First-principles data

Compound; Case; Theory; Remark; Result
clean (110) facet of W; inhibitor layer of (3-aminopropyl)triethoxysilane (bound by APTES → SiC7H18NO2* + C2H5O*), 1.48 nm² cell; r²SCAN+rVV10; this method missed its lab check on layers' densities and losses; saturation uptake per unit area, until sites run out or further molecules gain over 2.2 eV less than the first 1.3 molecules per nm²
clean (0001) facet of Ru; inhibitor layer of butylamine (bound by BuNH2 → C4H10N* + ½ H2), 1.57 nm² cell; r²SCAN+rVV10; this method missed its lab check on layers' densities and losses; saturation uptake per unit area, until sites run out or further molecules gain over 1.1 eV less than the first 2.5 molecules per nm²
TiN(100) (clean surface); inhibitor layer of hexafluoroacetylacetone (enol) (bound by Hhfac → C5HO2F6* + ½ H2), 1.78 nm² cell; rev-vdW-DF2//r²SCAN+rVV10; "r2SCAN+rVV10 missed its lab check on layers' densities and losses; its electronic state is in doubt; the full layer is bonded otherwise than a lone molecule"; saturation uptake per unit area, until sites run out or further molecules gain over 2.0 eV less than the first 2.8 molecules per nm²
amorphous SiO₂ film surface with an areal OH density of 4.1/nm²; inhibitor layer of trimethoxy(propyl)silane (bound by Si(nPr)(OMe)3 + H* → SiC5H13O2* + CH4O), 1.45 nm² cell; HSE06-D3(BJ)//r²SCAN+rVV10; "r2SCAN+rVV10 missed its lab check on layers' densities and losses; one patch of a glass that a learned potential made; the slab has a lower form; this layer may not form"; saturation uptake per unit area, until sites run out or further molecules gain over 0.6 eV less than the first 2.1 molecules per nm²